Simulation summary

[harmonic transition-state theory on RPBE//rev-vdW-DF2] surface reaction Si2H6(ads) → SiH3SiH2(ads) + H(ads) on Ni/Si-terminated NiSi(111) initially covered with 6.9 Cl adatoms per nm², in-plane cell area 1.16 nm² (remark: the surface itself rearranges; any barrier to entering the layer is left out): log10 of the reaction probability per collision from the gas (300 °C, if the layer doesn't block it) = -12.1
[LAK on r2SCAN geometries] amorphous indium gallium zinc oxide with an atomic ratio of In:Ga:Zn = 1:3:6, O atom (bonded to 4 Zn at 1.93 to 2.00 Å), non-defective cell, melt-quench realization 6 (remark: such values missed their lab check; a learned potential made the glass): quadrupole coupling C_Q of ¹⁷O = -2.67 MHz
[DFT (r2SCAN)] Se-doped BP (F-43m, 3.12% of P sites substituted, 1.3×10²¹ cm⁻³), neutral dopants in a periodic supercell, undoped r2SCAN lattice parameters, without SOC (remark: the same calculation in HSE06 missed its lab check): calculated change in the band gap on doping (between the host-like band edges) = -0.015 eV
[harmonic transition-state theory on optB88-vdW//rev-vdW-DF2] reaction Rh(C2H4)2(acac)* → Rh(CH3C(O)CHC(CH2)O)(C2H4)2* + H* on Rh(111) precovered with 7.6 CO per nm², 1.57 nm² cell, acac: acetylacetonate (remark: the same calculation in rev-vdW-DF2 missed its lab check on clean surfaces' barriers; may be too fast, as any rise to the separated fragments isn't counted): log10 of the forward rate constant in s⁻¹ (200 °C) = 6.8, log10 of the forward rate constant in s⁻¹ (300 °C) = 7.9, log10 of the forward rate constant in s⁻¹ (400 °C) = 8.6
[DFT (r2SCAN)] amorphous In-Ga oxide (In:Ga = 2:1), O atom (bonded to 1 In and 2 Ga; 2.56 Å from the defect) at interstitial H (charge -1; as H on metal; nearest metals Ga at 1.6 Å, In at 2.1 Å, Ga at 3.0 Å, Ga at 3.1 Å and Ga at 3.4 Å) (remark: not checked against measurements; a learned potential made the glass; usually not the lowest form at this charge; without the cell's charged background, about 0.2 eV higher per unit of positive charge; with the core hole its sign may differ): initial-state O 1s binding-energy shift (relative to its element's mean in the defect-free film) = 0.20 eV, initial-state O 1s binding-energy shift (relative to the same atom without the defect) = 0.05 eV
[LAK on r2SCAN geometries] amorphous In-Ga-Zn oxide (In:Ga:Zn = 1:4:1), Ga atom (with a share of the trapped electrons; neighbours O at 1.85, 1.86 and 1.89 Å; nearest metal In at 2.53 Å; 3.61 Å from the defect) at interstitial H (charge -1; as a hydroxyl; nearest metals Ga at 2.5 Å, Ga at 2.7 Å, In at 2.7 Å, In at 2.7 Å and Zn at 2.8 Å) (remark: such values missed their lab check; a learned potential made the glass; metals trap two of the electrons, and in HSE06 such forms are almost never as stable as charge +1; includes a lasting rearrangement of the glass): quadrupole coupling C_Q of ⁷¹Ga = -11.2 MHz, field-gradient asymmetry η = 0.68
[r2SCAN on r2SCAN+rVV10 geometries] cubic (zinc-blende) ZnS(110) with a 1:1 H2S:top-layer Zn ratio, one third of the H2S split to SH + H, C atom (in C2H6Al; bonded to 3 H and Al; one of 2 alike) of the adsorbed product of the step S-H* + AlMe3 → S-AlMe2* + CH4, coverage = 0.82/nm2 (remark: the surface is metastable, as it has a lower form; the product may have lower forms): Bader charge of C (ground state) = -0.72 e, Bader charge of C (with the core hole, counting its charge) = -1.35 e, adsorbate's gain of Bader electrons with the core hole (which overstates the charge transfer) = 0.13, range of the initial-state C 1s shifts over the like atoms (highest less lowest) = 0.09 eV
[r2SCAN ΔSCF on r2SCAN+rVV10 geometries] bare Re(0001) slab, surface Re atom (bonded to 9 Re, and to C and Si of the adsorbate; 0.1 Å above the adsorbate-free surface's top heavy atom) beside the adsorbed product of the step SiMe3(NMe2) → SiMe3* + NMe2*, coverage = 0.95/nm2 (remark: its lab check passed, but had no case like this; the product may have lower forms): core-level Re 4f7/2 binding energy (from the Fermi level, calibrated to one measured line) = 40.39 eV, core-level Re 4f7/2 binding-energy shift (relative to the substrate's own line) = -0.05 eV, initial-state part of the Re 4f7/2 shift (relative to the substrate's own line) = -0.01 eV, final-state (screening) part of the Re 4f7/2 shift (relative to the substrate's own line) = -0.04 eV
[TASK] vacancy on the Ga site near the interface of SiO2 on both polar surfaces of GaN, interface 2: N-polar GaN(000-1) against SiO2, site 1.2 Å into GaN with 4 N neighbours (remark: one site in one model; one charge is only metastable; includes a wider rearrangement of the stack; not converged with the cell's size; the same calculation in HSE06 missed its lab check): transition level above valence band of GaN (+4/+3) = -0.51 eV
[hybrid DFT (HSE06)] C (Fd-3m, no. 227), Zn_C, charge 0, spin 1, about C2v symmetry, nucleus: Zn with 4 C at 1.78 to 1.84 Å, part of the defect, 1.84 Å from the atom with the most spin (remark: the isotropic part lacks core polarization): isotropic ⁶⁷Zn hyperfine coupling a = -45.1 MHz, axial ⁶⁷Zn hyperfine coupling b (A∥ = a + 2b) = -11.7 MHz
[r2SCAN+rVV10//rev-vdW-DF2] dissociation of SiHCl3* into SiCl3* and H* on the Si-terminated C54 TiSi2(111) surface precovered with 10.3 Cl atoms/nm², in-plane cell area 1.36 nm² (remark: the same calculation in rev-vdW-DF2 missed its lab check on clean surfaces' barriers; the surface itself rearranges; the layer rearranges into a lower form than its reference; the layer has a lower arrangement that the search missed; the barrier may be too high, as the path starts above the reactants' lowest state; counts from the reactant's rearranged layer; the top may be too high, as its layer is in a higher form than the reactant's; may include a further rebuilding of the surface; a lower path, on which other bonds change too, may exist): activation barrier from the adsorbed reactant = 1.95 eV
[HSE06-D3(BJ)//r2SCAN+rVV10] solid ZnCl2 (Pna21), etch reaction ZnCl2(s) + 2 Htfac(g) → Zn(tfac)2(g) + 2 HCl(g) (tfac = trifluoroacetylacetonate) (remark: only r2SCAN+rVV10 has a lab check's verdict): overall reaction energy per atom removed = 1.90 eV
[r2SCAN+rVV10] orthorhombic (Pca2_1) HfO2(001) ferroelectric capacitor with O-terminated IrO2(100) electrodes at zero bias, 8 cation planes thick, rutile IrO2 strained to fit the film, abrupt single-domain model, polarization counted from cubic fluorite, polarized from bottom to top, with one O moved from the film's outermost layer into the electrode at the bottom interface, one per 79 Å², neutral cell (remark: not checked against measurements; the electrode is strained by up to 5.1%; the film became distorted at an interface): number of electrons that the defect gives the bottom electrode's own atoms (Bader) = 0.36, number of electrons that the defect gives the top electrode's own atoms (Bader) = 0.06, Bader charge of the moved O = -0.46 e, depth of the moved O past the electrode's first metal plane = 0.50 Å
[LAK on r2SCAN geometries] amorphous indium gallium zinc oxide with an atomic ratio of In:Ga:Zn = 4:1:1, O atom (bonded to 2 In and 1 Ga; 2.97 Å from the defect) at interstitial H (charge +1; as a hydroxyl; nearest metals In at 2.7 Å, Zn at 2.7 Å, Zn at 2.8 Å, In at 2.8 Å and In at 2.9 Å) (remark: such values missed their lab check; a learned potential made the glass): quadrupole coupling C_Q of ¹⁷O = 4.57 MHz
[r2SCAN-D4//ωB97X-D3(BJ)] protolytic elimination of HCl from WO2Cl2 + PH3 to form WO2(PH2)Cl in the gas phase (remark: the same calculation in ωB97M-V missed its lab check on transition metals' reaction enthalpies): reaction enthalpy at 298 K = 84.8 kJ/mol
[hybrid DFT (HSE06)] A-type La2O3, F_O–Ge_La complex, global-minimum configuration found for each charge state (remark: not checked against measurements): change in formation energy at a hydrostatic volume change of -1.5% (charge +2, Fermi level at the valence band top) = 22 meV, change in formation energy at a hydrostatic volume change of +1.5% (charge +2, Fermi level at the valence band top) = -39 meV, change in formation energy at -2% biaxial strain in the (001) plane (charge +2, Fermi level at the valence band top) = -350 meV, change in formation energy at +2% biaxial strain in the (001) plane (charge +2, Fermi level at the valence band top) = 396 meV, change in formation energy at -1% strain under uniaxial stress along [100] in the most favourable orientation (charge +2, Fermi level at the valence band top) = 18 meV, change in formation energy at +1% strain under uniaxial stress along [100] in the most favourable orientation (charge +2, Fermi level at the valence band top) = 23 meV
[transition-state theory on RPBE with r2SCAN+rVV10's prefactor] a single Au adatom at a B step (with a triangular microfacet) of Ag(111) (remark: the same calculation in r2SCAN+rVV10 missed its lab check on barriers): rate per path of descending the step by a hop (25 °C) = 4.6e+07 s⁻¹, rate per path of descending the step by a hop (100 °C) = 3.6e+08 s⁻¹, rate per path of descending the step by a hop (250 °C) = 3.7e+09 s⁻¹, rate per path of descending the step by a hop (400 °C) = 1.4e+10 s⁻¹
[RPBE//rev-vdW-DF2] cleavage of SiH3CH3* into SiH2CH3* + H* on a CoSi2(111) slab terminated by Si and pre-covered by 1.8 PF3 per nm², in-plane cell area 1.12 nm² (remark: the reactant is unbound in this method, so this means little): activation barrier from the adsorbed reactant = 0.69 eV
[HSE06 on r2SCAN geometries] glassy Ga2O3, Ga atom (bonded to 4 O; 4.00 Å from the defect) at an O vacancy holding two H (charge 0; as two H on metals; the missing O was bonded to 3 Ga; nearest metals Ga at 1.8 Å, Ga at 1.9 Å, Ga at 2.0 Å, Ga at 2.8 Å and Ga at 3.2 Å) (remark: such values missed their lab check; a learned potential made the glass): quadrupole coupling C_Q of ⁷¹Ga = 14.3 MHz
[rev-vdW-DF2] low-cristobalite SiO2(101) (single-silanol coverage: 4.9 nm⁻²), band of the Si-O stretch of OH bonded to Hf and Si (one mode per cell) at the reacting site after the step O-HfCl3* + NH3 → O-HfCl2(NH2)* + HCl (earlier: HfCl4 binds at O-H and loses Cl as HCl), in-plane cell area of 1.6 nm² (remark: such values missed their lab check in r2SCAN+rVV10; the product may have lower forms): harmonic wavenumber = 806 cm-1
[hybrid DFT (HSE06)] H interstitial in amorphous In-Sn-Zn-O (In:Sn:Zn = 3:1:2) (remark: a learned potential made the glass; the activation energy is too high, to judge by measurements on In-Ga-Zn oxides): standard deviation over samples of the long-range migration barrier from the deepest site (charge +1) = 0.09 eV
[LAK on r2SCAN geometries] amorphous indium gallium zinc oxide with an atomic ratio of In:Ga:Zn = 2:3:1, O atom (bonded to 1 In, 1 Ga and 2 Zn; 2.67 Å from the defect) at interstitial H (charge -1; as H on metal; nearest metals In at 1.7 Å, Zn at 2.7 Å, Zn at 2.9 Å, Ga at 3.3 Å and Ga at 3.8 Å) (remark: such values missed their lab check; a learned potential made the glass; usually not the lowest form at this charge; includes a lasting rearrangement of the glass): quadrupole coupling C_Q of ¹⁷O = -1.50 MHz
[DFT (PBEsol)] a single Ti adatom on Mo(110), with half a layer of O in threefold hollows (2×1), including any reaction with the surface (remark: the same calculation in r2SCAN+rVV10 missed its lab check; it reacts with the surface, and a lower structure may well be missing): binding energy against the free atom (positive if bound) = 5.90 eV
[LAK on r2SCAN geometries] amorphous indium gallium zinc oxide with an atomic ratio of In:Ga:Zn = 3:2:1, O atom (bonded to 1 In and 2 Ga; 3.02 Å from the defect) at interstitial H (charge -1; as H on metal; nearest metals Ga at 1.5 Å, In at 2.3 Å, Ga at 3.4 Å, Ga at 3.7 Å and Zn at 3.8 Å) (remark: such values missed their lab check; a learned potential made the glass; usually not the lowest form at this charge; includes a lasting rearrangement of the glass): quadrupole coupling C_Q of ¹⁷O = 3.45 MHz